Ga2Al2N3P in #156 by PBEsol (remark: doubtful: it includes the strain energy of another functional's geometry) => E_form -0.74 eV atom⁻¹
PbCaHf2O6 in #123 by PBEsol => E_form -2.99 eV atom⁻¹
SnGeHf2O8 in #35 by PBE => E_form -2.47 eV atom⁻¹
Li2InAlTe4 in #82 by PBE (remark: doubtful: it includes the strain energy of another functional's geometry) => E_form -0.67 eV atom⁻¹
Pd2Ge in #194 by PBEsol => E_form -0.44 eV atom⁻¹
HfSi5C6 in #156 by r²SCAN => E_form -0.25 eV atom⁻¹
WMo3Ag2Pt2 in #25 by rSCAN (remark: doubtful: it includes the strain energy of another functional's geometry) => E_form 0.16 eV atom⁻¹
Ti3NbO8 in #115 by PBEsol => E_form -2.92 eV atom⁻¹